Simulation summary

Calculations on tetragonal Zr2TiSb (space group No. 123) with PBEsol yield a C13 of 96.78 GPa, a C33 of 177.0 GPa, a C44 of 73.40 GPa, a Drude plasma energy ħω_p averaged over directions of 4.447 eV, a bare in-plane plasma frequency ωp,ab of 4.495 eV and a c-axis Drude plasma frequency of 4.349 eV.

Calculations on hexagonal FrYO2 (space group No. 194) with HSE06 yield a C13 of 29.64 GPa, a C33 of 148.5 GPa, a C44 of 19.85 GPa, a νH of 0.287, a vL (polycrystal) of 4.316 km/s and a shear sound speed (polycrystalline) of 2.358 km/s.

Calculations on tetragonal InPO4 (space group No. 82) with WC yield a C13 of 19.03 GPa, a C33 of 28.21 GPa, a C44 of 7.65 GPa, a νH of 0.351, a vL (polycrystal) of 2.766 km/s and a shear sound speed (polycrystalline) of 1.327 km/s.

With PBEsol, we obtain for rhombohedral MgIn2GeO6 (space group No. 146) a C13 of 83.29 GPa, a C33 of 218.9 GPa, a C44 of 73.79 GPa, a νH of 0.280, a vL (polycrystal) of 6.418 km/s and a shear sound speed (polycrystalline) of 3.548 km/s.

With BEEF-vdW, we obtain for tetragonal Sr2PtH4 (space group No. 139) a C13 of 19.46 GPa, a C33 of 78.50 GPa, a C44 of 14.67 GPa, a νH of 0.264, a vL (polycrystal) of 3.391 km/s and a shear sound speed (polycrystalline) of 1.921 km/s.

With PBEsol, we obtain for tetragonal Al2SiS (space group No. 122) a C13 of 52.48 GPa, a C33 of 103.0 GPa, a C44 of 42.71 GPa, a νH of 0.293, a vL (polycrystal) of 7.168 km/s and a shear sound speed (polycrystalline) of 3.879 km/s.

With PBEsol, we obtain for tetragonal Li2MgCdAs2 (space group No. 115) a C13 of 29.26 GPa, a C33 of 92.68 GPa, a C44 of 36.49 GPa, a νH of 0.221, a vL (polycrystal) of 4.811 km/s and a shear sound speed (polycrystalline) of 2.878 km/s.

Calculations on SrPbF4 (space group R-3m) with PBEsol yield a C13 of 57.90 GPa, a C33 of 111.1 GPa, a C44 of 30.56 GPa, a νH of 0.331, a vL (polycrystal) of 4.276 km/s and a shear sound speed (polycrystalline) of 2.148 km/s.

Calculations on ZnAg2TiS4 (space group I-4) with PBEsol yield a C13 of 64.71 GPa, a C33 of 82.90 GPa, a C44 of 15.99 GPa, a νH of 0.408, a vL (polycrystal) of 4.479 km/s and a shear sound speed (polycrystalline) of 1.762 km/s.

With vdW-DF2, we obtain for rhombohedral CuNO3 (space group No. 167) a C13 of 41.34 GPa, a C33 of 75.05 GPa, a C44 of 13.47 GPa, a νH of 0.368, a vL (polycrystal) of 4.758 km/s and a shear sound speed (polycrystalline) of 2.173 km/s.

Calculations on trigonal PbCdSnS3 (space group No. 156) with PBEsol yield a C13 of 52.56 GPa, a C33 of 92.79 GPa, a C44 of 32.15 GPa, a νH of 0.327, a vL (polycrystal) of 3.999 km/s and a shear sound speed (polycrystalline) of 2.030 km/s.

Calculations on trigonal ordered Cd0.375Zn0.625S (space group No. 156) with PBEsol yield a C13 of 46.59 GPa, a C33 of 130.6 GPa, a C44 of 21.44 GPa, a νH of 0.336, a vL (polycrystal) of 4.805 km/s and a shear sound speed (polycrystalline) of 2.387 km/s.